Computed values

C7H3Cl2NO4 (P-1) / r²SCAN+rVV10 shifted to the HSE06 gap / refractive index at 589 nm in a direction 42° from the a axis: 1.56 / index of refraction at 589 nm along a principal axis tilted 35° from b: 1.94 / refractive index at 589 nm at 39° to the c axis: 2.05
Np2ScNaO8 (Cmmm) / r²SCAN shifted to the HSE06 gap / RI at 589 nm (along a): 2.27 / index of refraction along b at a wavelength of 589 nm: 1.98 / refractive index n in the crystallographic c direction at λ = 589 nm: 2.36
C28H24N2O2S (C2) / r²SCAN+rVV10 shifted to the HSE06 gap / refractive index at 589 nm at 50° to the c axis: 1.80 / index of refraction along b at a wavelength of 589 nm: 1.82 / refractive index at 589 nm in a direction 17° from the a axis: 1.88
Tm2CBrCl (P3m1) / r²SCAN+rVV10 shifted to the HSE06 gap / ordinary refractive index at 589 nm: 2.72 / refractive index n in the crystallographic c direction at λ = 589 nm: 2.64
ReNaF8 (P4/nmm) / r²SCAN shifted to the HSE06 gap / ordinary refractive index at 589 nm: 1.78 / refractive index n in the crystallographic c direction at λ = 589 nm: 1.72
CaSnIrO6 (P-31c) / r²SCAN shifted to the HSE06 gap / ordinary refractive index at 589 nm: 3.48 / refractive index n in the crystallographic c direction at λ = 589 nm: 2.71
double perovskite MnNiSm2O6 / r²SCAN+U shifted to the HSE06 gap / refractive index at 589 nm at 20° to the c axis: 2.43 / refractive index at 589 nm in a direction 15° from the a axis: 2.46 / index of refraction along b at a wavelength of 589 nm: 2.47
Na2Se2O7 (P-1) / r²SCAN shifted to the HSE06 gap / refractive index at 589 nm in a direction 19° from the a axis: 1.68 / index of refraction at 589 nm along a principal axis tilted 28° from b: 1.69 / principal refractive index at 589 nm (axis nearly normal to the ab plane): 1.70
HgLi2SiTe4 (I-42m) / r²SCAN+rVV10 shifted to the HSE06 gap / ordinary refractive index at 589 nm: 3.40 / refractive index n in the crystallographic c direction at λ = 589 nm: 3.06
indium(I) bromide (Cmcm) / r²SCAN+rVV10 shifted to the HSE06 gap / RI at 589 nm (along a): 2.87 / index of refraction along b at a wavelength of 589 nm: 3.16 / refractive index n in the crystallographic c direction at λ = 589 nm: 3.39
MnSnGeCl6 (P-31c) / r²SCAN+U+rVV10 shifted to the HSE06 gap / ordinary refractive index at 589 nm: 2.24 / refractive index n in the crystallographic c direction at λ = 589 nm: 2.23
AgYCaSe2S (Cmcm) / r²SCAN shifted to the HSE06 gap / RI at 589 nm (along a): 2.82 / index of refraction along b at a wavelength of 589 nm: 2.82 / refractive index n in the crystallographic c direction at λ = 589 nm: 2.74
C30H24CoN4O14 (P-1) / r²SCAN+rVV10 shifted to the HSE06 gap / refractive index at 589 nm in a direction 25° from the a axis: 1.56 / index of refraction at 589 nm along a principal axis tilted 33° from b: 1.84 / refractive index at 589 nm at 41° to the c axis: 2.35
K3PrTb2Te6 (C2/m) / r²SCAN+rVV10 shifted to the HSE06 gap / refractive index at 589 nm normal to the ab plane: 2.60 / index of refraction along b at a wavelength of 589 nm: 2.93 / RI at 589 nm (along a): 2.93
NpNa2RbI6 (R3) / r²SCAN+rVV10 shifted to the HSE06 gap / ordinary refractive index at 589 nm: 1.84 / refractive index n in the crystallographic c direction at λ = 589 nm: 1.86
PdRb2Sb2 (Cmcm) / r²SCAN+rVV10 shifted to the HSE06 gap / RI at 589 nm (along a): 3.07 / index of refraction along b at a wavelength of 589 nm: 3.92 / refractive index n in the crystallographic c direction at λ = 589 nm: 4.36